- a-Al2O3 (7.2 OH/nm²), surface O atom (bonded to H and Al, and to Zn of the adsorbate; 0.5 Å below the adsorbate-free surface's top heavy atom) beside the adsorbed product of the step O-H* + ZnEt2 → O-ZnEt* + C2H6, surface coverage 0.90 nm⁻²: HSE06 ΔSCF on r2SCAN+rVV10 geometries (remark: its lab check passed, but had no case like this; one small patch, and a learned potential made the glass; the surface is metastable, as it has a lower form; the product may have lower forms) BE(O 1s) relative to E_vac of the surface prior to adsorption (single-line experimental calibration) 537.64 eV, ΔEB(O 1s) relative to the substrate line 1.65 eV